Calculated properties

Compound & Space group & Functional & Width of hyperbolic range [eV] & Mean interband ε2 from 800 to 2500 nm \\
\hline
intermetallic Ni2PtAl3 & P4/mmm, #123 & r²SCAN & 0.00 & 14 \\
Sn4SbAs5 & I4/mmm, #139 & r²SCAN & 0.00 & 24 \\
Tb5Au2Bi & I4/mcm & r²SCAN & 0.00 & 35 \\
intermetallic Ba2MgPt4Ga3 & P-4m2, #115 & r²SCAN & 0.00 & 36 \\
intermetallic Nb14WPt & Cmmm, #65 & r²SCAN & 0.00 & 53 \\
lanthanum zinc nitride (La6ZnN2) & I4/mmm, #139 & r²SCAN+rVV10 & 0.00 & 39 \\
intermetallic HfZrPd & I4mm, #107 & r²SCAN & 0.00 & 31 \\
intermetallic Sc5Au4Ga & P4/mmm, #123 & r²SCAN & 0.00 & 26 \\
Ca5LaZn6 & Cmmm & r²SCAN & 0.00 & 30 \\
intermetallic NbAgAu2 & P4/mmm, #123 & r²SCAN & 0.00 & 35 \\
strontium platinum gold germanide (Sr2Pt3AuGe4) & P-4m2, #115 & r²SCAN & 0.00 & 35 \\
Mg3RhIn & Cmcm & r²SCAN & 0.00 & 38 \\
intermetallic CaYIn & P3m1, #156 & r²SCAN & 0.00 & 33 \\
intermetallic Pt3Zn8 & C2/m, #12 & r²SCAN & 0.00 & 38 \\
intermetallic V2RhPd & P4/mmm, #123 & r²SCAN & 0.00 & 41 \\
scandium copper germanide (ScCuGe2) & Cmcm, #63 & r²SCAN & 0.00 & 47 \\
Ti3Zn & Pmmn & r²SCAN & 0.00 & 44 \\
palladium indium telluride (Pd2InTe3) & P-3m1, #164 & r²SCAN+rVV10 & 0.00 & 49 \\
intermetallic Mg2PtZn6 & P-3m1, #164 & r²SCAN & 0.00 & 65 \\
lanthanum rhodium antimonide (LaRhSb2) & P4/nmm, #129 & r²SCAN+rVV10 & 0.00 & 39 \\
intermetallic CaAuGa & P-6m2, #187 & r²SCAN & 0.07 & 16 \\
intermetallic BaAu4Al4 & I4/m, #87 & r²SCAN & 0.00 & 32 \\
intermetallic Mg5IrPd4 & P4/mmm, #123 & r²SCAN & 0.00 & 31 \\
Y2Au2GeSi & P-6m2, #187 & r²SCAN & 0.00 & 31 \\
intermetallic Ca3Zn4Ga4 & Immm, #71 & r²SCAN & 0.00 & 28 \\
intermetallic Sr3Ir & Cmcm, #63 & r²SCAN+rVV10 & 0.00 & 21 \\
intermetallic Ca4IrIn & C2/c, #15 & r²SCAN & 0.00 & 37 \\
Mg5In2Ga & I4/mmm & r²SCAN & 0.00 & 63 \\
Sc2FeRu3 & R-3m & r²SCAN & 0.00 & 60 \\
WMnRh6 & P4/mmm & r²SCAN & 0.00 & 57 \\
intermetallic Y2MgIr3Ga4 & P-4m2, #115 & r²SCAN & 0.00 & 43 \\
intermetallic SrMg4 & I4/m, #87 & r²SCAN & 0.00 & 53 \\